- rutile-type TiO2 with 2 Sc on the Ti sublattice and 2 F on the O sublattice per 8-formula-unit cell, most stable arrangement identified, P1 cell fully relaxed at 0 GPa: DD-PBE0 on r2SCAN+rVV10 geometries (remark: not checked against measurements) calculated energy gap 3.84 eV
- antipolar orthorhombic (Pbca) ZrO2 with Ge on 6.25% of the cation sites, clamped to the polar phase's (111) plane at +1% biaxial strain, in its own lowest orientation, one quasi-random Zr30Ge2O64 cell: HSE06 on r2SCAN+rVV10 geometries (remark: not checked against measurements) calculated energy gap (counting any defect levels) 4.85 eV
- P42/nmc tetragonal HfO2, Lu on 18.8% of cation sites, compensating O vacancies on 4.69% of O sites, fully relaxed, single Hf26Lu6O61 SQS: HSE06 on r2SCAN+rVV10 geometries (remark: not checked against measurements; the tetragonal cell is distorted, and is tetragonal only on average; nearer to cubic than to tetragonal) calculated energy gap (counting any defect levels) 5.88 eV
- polar orthorhombic (Pca21) ZrO2 with Pb on 3.12% of the cation sites and compensating vacancies on 1.56% of the O sites, stress-free, one quasi-random Zr31PbO63 cell: HSE06 (remark: not checked against measurements) calculated energy gap (counting any defect levels) 4.21 eV
- Sc-substituted wurtzite GaN (25% cation-site substitution), (0001) film biaxially strained by -1%, one Ga36Sc12N48 SQS, P reversal in 48 f.u., lowest path found, path unconstrained: HSE06 on r2SCAN+rVV10 geometries calculated energy gap (at the transition state) 3.46 eV
- wurtzite AlN co-doped with Mg (8.33% of cation sites) and Ti (8.33% of cation sites), (0001)-oriented film at +2% biaxial strain, single Al40Mg4Ti4N48 special quasirandom structure: PBEsol (remark: the same calculation in HSE06 missed its lab check) calculated energy gap (counting any defect levels) 1.86 eV
- wurtzite AlN co-doped with Sr (8.33% of cation sites) and Ti (8.33% of cation sites), fully relaxed, single Al40Sr4Ti4N48 SQS: HSE06 (remark: this method missed its lab check) calculated energy gap (counting any defect levels) 2.92 eV
- Y-doped ferroelectric orthorhombic HfO2 (Pca2_1) with 12.5% of the cations substituted, the dopants clustered on neighboring sites and charge-compensating vacancies on 3.12% of the O sites, fully relaxed Hf28Y4O62 supercell: HSE06 (remark: not checked against measurements) calculated energy gap (counting any defect levels) 5.64 eV
- polar orthorhombic (Pca21) HfO2 with Si on 6.25% of the cation sites, (111) film at -2% biaxial strain, one quasi-random Hf30Si2O64 cell: HSE06 on r2SCAN+rVV10 geometries (remark: not checked against measurements) calculated energy gap (counting any defect levels) 6.13 eV
- wurtzite GaN with La on 33.3% of the cation sites, stress-free, one quasi-random Ga32La16N48 cell: LDA (remark: the same calculation in HSE06 missed its lab check) calculated energy gap (counting any defect levels) 1.20 eV
- antiparallel-stacked PtSe2 bilayer in the AbC AcB configuration, -4% equibiaxial strain, bottom-up stacking notation, uppercase anions: HSE06 on r2SCAN+rVV10 geometries (remark: not checked against measurements) calculated energy gap 1.30 eV
- orthorhombic antipolar Hf0.5Zr0.5O2 (space group No. 61, Pbca) containing silicon on 6.25% of its cation sites, εxx = εyy = -3% referred to the polar phase's (001) plane, this phase's own lowest-energy orientation, one SQS realization, Hf15Zr15Si2O64: r²SCAN (remark: not checked against measurements) calculated energy gap (counting any defect levels) 4.15 eV
- wurtzite GaN co-doped with Sr (4.17% of cation sites) and Si (4.17% of cation sites), fully relaxed, single Ga44Sr2Si2N48 SQS: PBEsol (remark: the same calculation in HSE06 missed its lab check) calculated energy gap (counting any defect levels) 1.54 eV
- monoclinic (P21/c) ZrO2 with Mg on 6.25% of the cation sites and compensating vacancies on 3.12% of the O sites, stress-free, one quasi-random Zr30Mg2O62 cell: PBEsol (remark: not checked against measurements) calculated energy gap (counting any defect levels) 3.59 eV
- layered hexagonal (held flat) GaN with Ca on 33.3% of the cation sites and Ta on 16.7% of the cation sites, stress-free, one quasi-random Ga24Ca16Ta8N48 cell: HSE06 on r2SCAN+rVV10 geometries (remark: this method missed its lab check) calculated energy gap (counting any defect levels) 2.40 eV
- P42/nmc tetragonal ZrO2 containing 6.25% strontium and 6.25% molybdenum on the metal sites, fully relaxed, single Zr28Sr2Mo2O64 SQS: r2SCAN+rVV10 (remark: not checked against measurements) calculated energy gap (counting any defect levels) 2.57 eV
- perovskite SrTiO3 with 1 La for Sr and 1 Al for Ti in 4 formula units, lowest arrangement found, (111) film clamped to the lattice of SrRuO3, space group P1: HSE06 on r2SCAN+rVV10 geometries (remark: not checked against measurements; for one orientation of the dopants) calculated energy gap 3.47 eV
- planar-constrained hexagonal h-AlN with 83.3% of the cations replaced by Ga, fully relaxed, single Ga40Al8N48 SQS: LDA (remark: the same calculation in HSE06 missed its lab check) calculated energy gap (counting any defect levels) 1.94 eV
- CaHfO3 with the perovskite structure, P21/m film in (001) orientation, strained +1% along both in-plane directions: DD-PBE0 on r2SCAN+rVV10 geometries (remark: not checked against measurements) calculated energy gap 6.68 eV
- 4-layer stack of InSe in AbbA BaaB AccA CaaC stacking, stacking order: bottom → top, anions: uppercase: HSE06 on r2SCAN+rVV10 geometries (remark: not checked against measurements) calculated energy gap 1.52 eV
- t-ZrO2 (P42/nmc), epitaxially strained to the (001) plane of the polar phase at +1% biaxial strain, in its own lowest-energy orientation: HSE06 on r2SCAN+rVV10 geometries (remark: not checked against measurements) calculated energy gap 5.74 eV
- In-doped zinc-blende Al0.83Sc0.17N (8.33% of cations replaced), fully relaxed, single Al36Sc8In4N48 SQS: HSE06 on r2SCAN+rVV10 geometries (remark: this method missed its lab check) calculated energy gap (counting any defect levels) 4.20 eV
- 8-formula-unit SrTiO3 perovskite supercell with 1 Ba substituted for Sr, unstressed R3m structure: HSE06 on r2SCAN+rVV10 geometries (remark: not checked against measurements) calculated energy gap 3.47 eV
- polar orthorhombic (Pca21) ZrO2 with Ti on 6.25% of the cation sites, (111)-oriented film at -1% biaxial strain, single Zr30Ti2O64 special quasirandom structure: HSE06 on r2SCAN+rVV10 geometries (remark: not checked against measurements) calculated energy gap (counting any defect levels) 4.72 eV